Compound & Case & Method & Remark & Computed mean energy of the majority-spin Be p level in the gap (above the valence band edge) [eV] & Computed bottom of the majority-spin Be p level in the gap (above the valence band edge) [eV] & Computed top of the majority-spin Be p level in the gap (above the valence band edge) [eV] & Filling of the majority-spin Be p level in the gap [%] & Share on Be of the majority-spin Be p level in the gap [%] \\
\hline
4H polytype of SiC (P6₃mc) with beryllium substituted for 6.25% of its carbon atoms (3.0×10²¹ dopants per cm³) & dopants: neutral and periodic, site: quasi-cubic, neighbors: 4 Si, lattice: undoped r2SCAN, site symmetry: 3m, SOC: off & HSE06 on r²SCAN geometries & not checked against measurements; another form is close in energy, and other methods may prefer it; the valence band edge is ill-defined & 0.58 & 0.20 & 0.83 & 100 & 29 \\